* anatase TiO2 with 4 Si for Ti in 8 formula units, one quasi-random cell, stress-free, space group P2221, the ideal anatase cell's axes a ≤ b, single domain at 0 K and fixed strain: DFT-PBEsol (remark: the same calculation in r2SCAN+rVV10 missed its lab check) isotropic average of the static dielectric tensor 19.4, ε_a(0) 21.9, ε_b(0) 21.9, static permittivity parallel to the c axis 14.5
* P42/nmc-phase HfO₂ whose cation sites are 3.12% Mg and whose O sites are 1.56% vacant, the vacancies compensating the dopant, clamped to the polar phase's (001) plane at -3% biaxial strain, in its own lowest orientation, one quasi-random Hf31MgO63 cell: r2SCAN+rVV10 (remark: this method missed its lab check; the tetragonal cell is distorted, and is tetragonal only on average) mean strain-clamped static permittivity, electronic plus ionic 27.9, out-of-plane static dielectric constant at fixed strain, with the fourfold axis along the film normal 18.3, lowest principal clamped static permittivity ε^S 18.2, intermediate principal clamped static permittivity ε^S 26.9, maximum principal static dielectric constant, strain-clamped 38.6
* ferroelectric orthorhombic (Pca2_1) Hf₀.₇₅Zr₀.₂₅O₂ with 6.25% uncompensated oxygen vacancies (per O site), stress-free, one quasi-random Hf24Zr8O60 cell: DFT (LDA) (remark: not checked against measurements) mean strain-clamped static permittivity, electronic plus ionic 23.2, average high-frequency dielectric constant ε_∞ 6.47, static dielectric constant for E ∥ a (long axis), clamped cell 20.5, static relative permittivity ε_r along the b axis at constant strain 25.3, ε_33^S (static, polar axis c) 23.7
* (La, Ta)-codoped t-Hf₀.₅Zr₀.₅O₂ (P42/nmc) with dopants on 6.25% and 6.25% of cation sites, respectively, clamped to the polar phase's (001) plane at -2% biaxial strain, in its own lowest orientation, one quasi-random Hf14Zr14La2Ta2O64 cell: DFT-PBEsol (remark: the same calculation in r2SCAN+rVV10 missed its lab check; functionals disagree widely) mean strain-clamped static permittivity, electronic plus ionic 53.3, out-of-plane static dielectric constant at fixed strain, with the fourfold axis along the film normal 23.6, lowest principal clamped static permittivity ε^S 23.6, intermediate principal clamped static permittivity ε^S 64.4, maximum principal static dielectric constant, strain-clamped 71.9
* Ruddlesden-Popper Sr2TiO4, (001) film clamped to the lattice of LaNiO3, space group I4/mmm, the ideal Ruddlesden-Popper cell's axes a ≤ b, single domain at 0 K and fixed strain: DFT (LDA) (remark: the same calculation in r2SCAN+rVV10 missed its lab check) isotropic average of the static dielectric tensor 35.5, static dielectric constant ε_s normal to the film plane 21.6, ε_a(0) 42.4, ε_b(0) 42.4, static permittivity parallel to the c axis 21.6
* perovskite LaLuO3, (001) film at 0% biaxial strain, space group Pnma, pseudocubic axes a ≤ b, single domain at 0 K and fixed strain: DFT (LDA) (remark: not checked against measurements) isotropic average of the static dielectric tensor 29.3, static dielectric constant ε_s normal to the film plane 27.0, ε_a(0) 26.9, ε_b(0) 34.1, static permittivity parallel to the c axis 26.9
* tetragonal (P42/nmc) HfO2 with Gd on 12.5% of the cation sites and Ta on 12.5% of the cation sites, stress-free, one quasi-random Hf24Gd4Ta4O64 cell: DFT-PBEsol (remark: the same calculation in r2SCAN+rVV10 missed its lab check; the tetragonal cell is distorted, and is tetragonal only on average) mean strain-clamped static permittivity, electronic plus ionic 46.5, lowest principal clamped static permittivity ε^S 27.8, intermediate principal clamped static permittivity ε^S 45.8, maximum principal static dielectric constant, strain-clamped 65.9
* titanium-doped ZrO₂ in the polar Pca2_1 phase, Ti on 12.5% of cation sites, (111) film at +2% biaxial strain, one quasi-random Zr28Ti4O64 cell: DFT-r2SCAN (remark: not checked against measurements; the polar phase is strongly distorted) mean strain-clamped static permittivity, electronic plus ionic 36.8, static dielectric constant normal to the film at fixed strain 40.5, average high-frequency dielectric constant ε_∞ 5.14, static dielectric constant for E ∥ a (long axis), clamped cell 22.7, static relative permittivity ε_r along the b axis at constant strain 40.1, ε_33^S (static, polar axis c) 47.6
* polar orthorhombic (Pca21) HfO₂ with 6.25% Si on the cation sites, the dopants filling adjacent cation planes in turn, normal to the b axis, stress-free, Hf30Si2O64 cell: DFT (LDA) (remark: linear only in small fields) mean strain-clamped static permittivity, electronic plus ionic 22.5, static dielectric constant for E ∥ a (long axis), clamped cell 18.9, static relative permittivity ε_r along the b axis at constant strain 24.1, ε_33^S (static, polar axis c) 24.5
* tetragonal (P42/nmc) Hf0.5Zr0.5O2 with Ba on 6.25% of the cation sites and compensating vacancies on 3.12% of the O sites, clamped to the polar phase's (001) plane at +2% biaxial strain, in its own lowest orientation, one quasi-random Hf15Zr15Ba2O62 cell: r2SCAN+rVV10 (remark: this method missed its lab check; the tetragonal cell is distorted, and is tetragonal only on average) mean strain-clamped static permittivity, electronic plus ionic 29.9, static κ normal to the film at fixed strain, in-plane fourfold axis 34.2, lowest principal clamped static permittivity ε^S 23.2, intermediate principal clamped static permittivity ε^S 31.1, maximum principal static dielectric constant, strain-clamped 35.4
* P42/nmc-phase ZrO₂ whose cation sites are 6.25% Sb and whose O sites are 1.56% vacant, the vacancies compensating the dopant, stress-free, one quasi-random Zr30Sb2O63 cell: DFT-r2SCAN (remark: the same calculation in r2SCAN+rVV10 missed its lab check; the tetragonal cell is distorted, and is tetragonal only on average) mean strain-clamped static permittivity, electronic plus ionic 39.3, lowest principal clamped static permittivity ε^S 23.4, intermediate principal clamped static permittivity ε^S 43.9, maximum principal static dielectric constant, strain-clamped 50.6
* TiO₂ (structure type: anatase), (001) film at -0.5% biaxial strain, space group I41/amd, the ideal anatase cell's axes a ≤ b, single domain at 0 K and fixed strain: DFT (LDA) (remark: the same calculation in r2SCAN+rVV10 missed its lab check) isotropic average of the static dielectric tensor 41.4, static dielectric constant ε_s normal to the film plane 27.5, ε_a(0) 48.4, ε_b(0) 48.4, static permittivity parallel to the c axis 27.5